According to HSE06 on r²SCAN geometries, an O atom (bonded to 4 Zn; 3.37 Å from the defect) at an O vacancy holding one H (charge +1; as H on metal; the missing O was bonded to 1 Ga and 2 Zn; nearest metals Zn at 1.7 Å, Zn at 1.9 Å, Ga at 2.4 Å, Zn at 2.8 Å and Zn at 2.8 Å) in a-GaZnO (Ga:Zn = 1:5) (remark: such values missed their lab check; a learned potential made the glass) has a ¹⁷O quadrupolar coupling constant C_Q of 2.17 MHz.
At the rev-vdW-DF2 level, HCOOH(ad) → CHOH(ad) + O(ad) on Cp/Rh(111) (Cp precoverage 1.9 × 10¹⁴ cm⁻²) (in-plane cell area 1.57 nm²) (remark: this method missed its lab check on clean surfaces' barriers; an adsorbed state may be short-lived) shows an activation barrier relative to the adsorbed reactant of 0.89 eV.
At the HSE06 ΔSCF on r²SCAN+rVV10 geometries level, an F atom (in F4P; bonded to P; F-P 1.55 Å; one of 2 alike) of reacted PF5 (split into F4HOP (with OH from the slab, with no bond to the surface) and F (on Al)) on hydroxylated α-Al$_2$O$_3$(0001) surface with 15.3 bridging OH groups per nm² (θ = 0.73 nm⁻²) (remark: not checked against measurements; other products may be lower) shows a F 1s binding energy shift with respect to the mean F bonded to P in the free PF$_5$ molecule (5 atoms) of -2.15 eV.
At the transition-state theory on r²SCAN+rVV10 level, the reaction O-H* + O-La(OH)2* → (O)2La(OH)* + H2O (condensation; following O-H* + LaCp3 → O-La(C5H5)2* + CpH and then O-La(C5H5)2* + H2O → O-La(C5H5)(OH)* + CpH and then O-La(C5H5)(OH)* + H2O → O-La(OH)2* + CpH; the grafted La is bonded to one O and two OH of the surface) on hydroxylated hexagonal La2O3(0001), with 10.0 OH per nm² (1.20 nm² cell) (remark: not checked against measurements; the products lie above the transition state) shows a log10 k (k in s⁻¹) at 100 °C of 3.7, a log10 k (k in s⁻¹) at 200 °C of 5.3, a log10 k (k in s⁻¹) at 300 °C of 6.3 and a log10 k (k in s⁻¹) at 400 °C of 7.0.
According to ωB97M-V//ωB97X-D3(BJ), the gas-phase dissociative electron attachment e⁻ + Y(NH2)(NEtMe)2 → Y(NEtMe)2⁻ + NH2 (remark: not checked against measurements) has a thermochemical reaction threshold ΔE(0 K) of 3.52 eV.
At the rev-vdW-DF2 level, atomic I adsorbed on Si-terminated NiSi2(111) precovered with 8.7 Cl per nm² (1.15 nm² cell) (remark: this method missed its lab check on clean surfaces; the surface itself rearranges; the layer rearranges into a higher form than its reference, and a lower one may exist) shows an adsorption energy (negative values indicate binding) of -1.23 eV and a change in adsorption energy relative to the clean surface (positive = weaker binding) of 1.29 eV.
According to PBEsol, Ni_Au at the 60° 1/2⟨110⟩ dislocation in cubic gold [Fm$\bar{3}$m] (b = 1/2⟨110⟩, line direction ⟨110⟩, slip plane (111), defect spacing of 8.7 Å along the line) has a shortest interatomic distance to Ni at the core of 2.66 Å, a q_Löwdin(Ni) at the dislocation core of 0.16 e, a distance from the dislocation core center to the most stable site of 3.5 Å and an excess Voronoi cell volume at its preferred segregation site in the solute-free core of -1.3 %.
According to HSE06 ΔSCF on r²SCAN+rVV10 geometries, an N atom (in C2H6N; bonded to 2 C, and to Si of the surface) of reacted Ta(NMe2)5 (split into C8H24FN4Ta (with F from the slab, with no bond to the surface) and C2H6N (on Si)) on 2×1-reconstructed Si(100) slab with both atoms of every dimer singly F-terminated (θ = 0.85 nm⁻²) (remark: its lab check passed, but had no case like this; other products may be lower) has an E$_B$(N 1s) (adsorbate-free surface E$_{vac}$ = 0, calibrated to one experimental line) of 404.08 eV.